GdTa3O9 (C2/m), at 600 K by r2SCAN -> lattice thermal conductivity 2.8 W/(m K), isotopically pure κph 2.8 W/(m K), lattice thermal conductivity at a grain size of 100 nm 2.5 W/(m K), phonon thermal diffusivity 0.87 mm²/s, heat capacity at constant volume (Cv) 3.25 MJ/(m³ K), mode-heat-capacity-weighted average anharmonic linewidth as a percentage of frequency 5.7